Simulation summary

According to rev-vdW-DF2, an ordered monolayer of the alcohol C10H5F17O (R-OH → RO* + H*, R = 1H,1H,2H,2H-perfluorodecyl, H* on a surface anion) on bare tetragonal SrTiO3(001), SrO-ended (3.3 molecules per nm², 1 per cell) (remark: not checked against measurements) has an average reaction energy per adsorbate (uncoated surface and gas as reference, negative = favourable) of -1.93 eV and a grafting energy per unit area from the vapour onto the ungrafted surface (negative = favourable) of -6.4 eV/nm².
According to BEEF-vdW on rev-vdW-DF2 geometries, an ordered monolayer of the alkyne C8H6 (R-C≡CH → RCC* + ½ H2, R = phenyl) on clean Ag(111) single-crystal surface (3.97 molecules per nm², 2 per cell) (remark: not checked against measurements) has an average reaction energy per adsorbate (uncoated surface and gas as reference, negative = favourable) of 0.02 eV and a bare-substrate work function of 4.67 eV.
According to BEEF-vdW on rev-vdW-DF2 geometries, an ordered monolayer of the carboxylic acid C13H23F3O2 (R-COOH → RCOO* + H*, R = 12,12,12-trifluorododecyl, H* on a surface anion) on clean rutile TiO$_{2}$(110) slab (3.92 molecules per nm², 3 per cell) (remark: not checked against measurements; sensitive to the slab's thickness; not every molecule is bonded to the surface; protons moved, so the layer isn't quite the equation's product) has an average reaction energy per adsorbate (uncoated surface and gas as reference, negative = favourable) of -1.99 eV.
At the optB88-vdW on rev-vdW-DF2 geometries level, an ordered monolayer of the aminosilane C14H16F17NSi (O-H* + R-SiMe2(NMe2) → O-SiMe2R* + HNMe2, R = 1H,1H,2H,2H-perfluorodecyl) on hydroxylated α-phase Al$_{2}$O$_{3}$ (1$\bar{1}$02) bearing 4.1/nm² terminal OH and 4.1/nm² bridging OH (2.74 molecules per nm², 2 per cell) (remark: not checked against measurements) shows an average reaction energy per adsorbate (uncoated surface and gas as reference, negative = favourable) of -1.96 eV.
At the BEEF-vdW on rev-vdW-DF2 geometries level, an ordered monolayer of the alkyne C14H26 (R-C≡CH → RCC* + ½ H2, R = dodecyl) on clean Pt(111) single-crystal surface (3.75 molecules per nm², 1 per cell) (remark: not checked against measurements) shows an average reaction energy per adsorbate (uncoated surface and gas as reference, negative = favourable) of -1.54 eV and a bare-substrate work function of 5.92 eV.
At the rev-vdW-DF2 level, an ordered monolayer of the phosphonic acid C7H9O3P (R-PO(OH)2 → RPO3H* + ½ H2, R = benzyl) on clean Ta(110) single-crystal surface (3.72 molecules per nm², 2 per cell) (remark: not checked against measurements) shows an average reaction energy per adsorbate (uncoated surface and gas as reference, negative = favourable) of -3.53 eV, a grafting energy per unit area from the vapour onto the ungrafted surface (negative = favourable) of -13.1 eV/nm² and a bare-substrate work function of 4.98 eV.
According to r2SCAN+rVV10 on rev-vdW-DF2 geometries, an ordered monolayer of the thiol C6H6S (R-SH → RS* + ½ H2, R = phenyl) on clean Rh(111) single-crystal surface (4.6 molecules per nm², 2 per cell) (remark: not checked against measurements) has an average reaction energy per adsorbate (uncoated surface and gas as reference, negative = favourable) of -2.31 eV and a bare-substrate work function of 5.25 eV.
At the r2SCAN+rVV10 on rev-vdW-DF2 geometries level, an ordered monolayer of the carboxylic acid C11H5F17O2 (R-COOH → RCOO* + H*, R = 1H,1H,2H,2H-perfluorodecyl, H* on a surface anion) on unmodified MgO (100) surface (2.84 molecules per nm², 1 per cell) (remark: not checked against measurements) shows an average reaction energy per adsorbate (uncoated surface and gas as reference, negative = favourable) of -2.33 eV.
At the optB88-vdW on rev-vdW-DF2 geometries level, an ordered monolayer of the silanetriol C6H8O3Si (O-H* + R-Si(OH)3 → O-Si(OH)2R* + H2O, R = phenyl) on hydroxylated monoclinic ZrO$_{2}$($\bar{1}$11) with 4.5 bridging OH per nm² (2.25 molecules per nm², 1 per cell) (remark: not checked against measurements; the silanes aren't cross-linked; protons moved, so the layer isn't quite the equation's product; includes a rearrangement of the surface) shows an average reaction energy per adsorbate (uncoated surface and gas as reference, negative = favourable) of -1.96 eV.
At the BEEF-vdW on rev-vdW-DF2 geometries level, an ordered monolayer of the sulfonic acid C18H38O3S (R-SO3H → RSO3* + H*, R = octadecyl, H* on a surface anion) on clean rutile SnO$_{2}$(110) slab (2.33 molecules per nm², 1 per cell) (remark: not checked against measurements; sensitive to the slab's thickness) shows an average reaction energy per adsorbate (uncoated surface and gas as reference, negative = favourable) of -3.79 eV.
According to r2SCAN+rVV10 on rev-vdW-DF2 geometries, an ordered monolayer of the carboxylic acid C9H18O2 (R-COOH → RCOO* + H*, R = octyl, H* on a surface anion) on adsorbate-free β-phase Ga$_{2}$O$_{3}$(010) (2.91 molecules per nm², 2 per cell) (remark: not checked against measurements; the uncoated surface has a lower, rebuilt form) has an average reaction energy per adsorbate (uncoated surface and gas as reference, negative = favourable) of -3.43 eV.
At the optB88-vdW on rev-vdW-DF2 geometries level, an ordered monolayer of the carboxylic acid C7H5F9O2 (R-COOH → RCOO* + H*, R = 1H,1H,2H,2H-perfluorohexyl, H* on a surface anion) on clean (001) surface of monoclinic HfO$_{2}$ (2.53 molecules per nm², 2 per cell) (remark: not checked against measurements; the surface may rebuild to a lower form; includes a rearrangement of the surface) shows an average reaction energy per adsorbate (uncoated surface and gas as reference, negative = favourable) of -3.44 eV.